a single Cu adatom on Ta(110) with Sb in a quarter of its top layer by r2SCAN+rVV10 (remark: not checked against measurements; the adatom is metastable, as it's lower once it enters or rearranges the surface; probably depends on the cell's size; the added element's arrangement is assumed) => activation barrier for atomic exchange between the adatom and the surface layer 0.721 eV
single W adatom on Co-substituted Cu(100) (Co in 1/4 of the top layer) by DFT (PBEsol) (remark: not checked against measurements; a lower route may have been missed; a lower site may have been missed; the adatom is metastable, as it's lower once it enters or rearranges the surface; probably depends on the cell's size; functionals disagree on its spin; the added element's arrangement is assumed) => activation barrier for atomic exchange between the adatom and the surface layer 0.506 eV